DFT-PBEsol gives diffusion of the interstitial F along the coincidence interface of tetragonal MoSi2(110) with Ti-terminated TiN(111) (matched at 4:9 surface cells, rotated by 0.1°, TiN strained by 0.9% and 0.6%) (remark: the same calculation in r2SCAN missed its lab check; an idealized interface) a point-defect segregation energy from bulk MoSi2 (negative if exothermic) of -4.06 eV. DFT (r2SCAN) predicts that diffusion of the pair of substitutional Cl and a vacancy on Si sites along the coincidence interface of tetragonal MoSi2(110) with β-Si3N4(0001) (3:1 supercell match, relative rotation 29.9°, with the strain (3.1% and 2.8%) applied to Si3N4) (remark: this method missed its lab check; an idealized interface) has a point-defect segregation energy from bulk MoSi2 (negative if exothermic) of -2.43 eV.